r2SCAN+U predicts that rhombohedral CrTi$_{3}$V$_{2}$(PO$_{4}$)$_{6}$ [#146] has a net moment of 0.11 μB per atom.
r2SCAN meta-GGA gives monoclinic Fe$_{2}$Pd$_{3}$Pt$_{4}$ [#12] a net moment of 0.99 μB per atom.
r2SCAN meta-GGA gives orthorhombic Nb$_{2}$FeRh$_{5}$ [#55] a net moment of 0.00 μB per atom.
r2SCAN meta-GGA predicts that hexagonal EuHgPb [#186] has a net moment of 0.00 μB per atom.
r2SCAN meta-GGA predicts that monoclinic K$_{3}$Ca$_{2}$IrO$_{6}$ [#12] has a net moment of 0.00 μB per atom.
r2SCAN meta-GGA gives orthorhombic MoCr$_{2}$C [#63] a net moment of 0.00 μB per atom.
r2SCAN meta-GGA predicts that trigonal BaPtPuO$_{6}$ [#163] has a net moment of 0.22 μB per atom.
r2SCAN+U predicts that monoclinic Li$_{3}$CeBr$_{6}$ [#5] has a net moment of 0.10 μB per atom.
r2SCAN meta-GGA predicts that orthorhombic Mg$_{2}$FeRuGe$_{2}$ [#72] has a net moment of 0.00 μB per atom.
r2SCAN+rVV10 gives NaMn(SCN)3·3H2O [P-3] a net moment of 0.00 μB per atom.
r2SCAN meta-GGA gives Nb4VRh5 [P4/mmm] a net moment of 0.00 μB per atom.
r2SCAN meta-GGA gives CoGa2IO8 [Cmmm] a net moment of 0.00 μB per atom.